{"formula": "VSnS4", "sg": "P2/m", "xc": "LDA", "net moment [μB/atom]": 0.10}
{"formula": "Fe3ZnC", "sg": "Pm-3m, no. 221", "case": "+0.8% biaxial strain parallel to (001)", "xc": "GGA-PBEsol", "net moment [μB/atom]": 0.82}
{"formula": "Mn3AuZn2", "sg": "Cmmm, no. 65", "case": "uniaxial strain ε = +1.6% along [001]", "xc": "GGA-PBEsol", "net moment [μB/atom]": 1.60}
{"formula": "Hf2VTiN4", "sg": "Cmmm, no. 65", "xc": "LDA", "net moment [μB/atom]": 0.10}